ErWC2 (Pnma), holes
functional: r²SCAN+SOC
remark: The undoped crystal's own electrons and holes change the coefficient by 10 μV/K or more up to 10²¹ per cm³ at 300 K, up to 10²¹ at 600 K and up to 10²¹ at 900 K, and the second set's often at heavier doping and lower temperature too. Those values, of which some even have their sign reversed, hang on the overlap, and on giving electrons and holes the same relaxation time. r2SCAN can close a real gap
thermopower S with 1e+18 carriers/cm³ at 300 K: -2 μV K⁻¹
thermopower S with 1e+19 carriers/cm³ at 300 K: -2 μV K⁻¹
thermopower S with 1e+20 carriers/cm³ at 300 K: -2 μV K⁻¹
thermopower S with 1e+21 carriers/cm³ at 300 K: -3 μV K⁻¹

CaZrSi2O7 (C2, No. 5), calculated at 600 K
functional: DFT (r2SCAN)
wavenumber below which modes carry 50% of the heat in a polycrystal with 100 nm grains: 132 cm^-1
wavenumber below which modes carry 90% of the heat in a polycrystal with 100 nm grains: 510 cm^-1

ZnInAlSe4 (I-4, No. 82), electron transport
functional: r²SCAN+SOC
thermopower S with 1e+18 carriers/cm³ at 600 K: -378 μV K⁻¹
thermopower S with 1e+19 carriers/cm³ at 600 K: -192 μV K⁻¹
thermopower S with 1e+20 carriers/cm³ at 600 K: -75 μV K⁻¹

LaMn4Al8 (I4/mmm, No. 139)
functional: DFT (r2SCAN)
F_vib(50 K): 42 meV atom⁻¹
F_vib(100 K): 41 meV atom⁻¹
F_vib(200 K): 29 meV atom⁻¹
F_vib(298 K): 7 meV atom⁻¹
F_vib(600 K): -101 meV atom⁻¹
F_vib(1000 K): -303 meV atom⁻¹

Sr3SiO (Pnma, No. 62)
functional: r²SCAN+SOC
remark: The undoped crystal's own electrons and holes change the coefficient by 10 μV/K or more up to 10¹⁸ per cm³ at 600 K and up to 10¹⁹ at 900 K, and the second set's often at heavier doping and lower temperature too. Those values hang on the gap, and on giving electrons and holes the same relaxation time. r2SCAN usually makes a gap too narrow. HSE06 gives these bands a gap of 0.71 eV
thermopower S (undoped, c direction, 300 K): 203 μV K⁻¹
thermopower S (undoped, c direction, 600 K): 78 μV K⁻¹
thermopower S (undoped, c direction, 900 K): 33 μV K⁻¹

Tl2PdCl6 (Fm-3m, No. 225), calculated at 300 K
functional: r²SCAN+rVV10
median phonon mean free path for heat conduction: 11 nm
κ-weighted median phonon speed: 1.3 km/s
τ_median of heat-conducting phonons: 6.3 ps

Ba3ZrTi2O9 (P-3m1, No. 164)
functional: DFT (r2SCAN)
cell volume per atom: 13.4 Å3/atom

Tb2Cu(SO4)2(OH)4 (P21/c)
functional: DFT (r2SCAN)
F_vib(50 K): 128 meV atom⁻¹
F_vib(100 K): 126 meV atom⁻¹
F_vib(200 K): 119 meV atom⁻¹
F_vib(298 K): 105 meV atom⁻¹
F_vib(600 K): 34 meV atom⁻¹
F_vib(1000 K): -108 meV atom⁻¹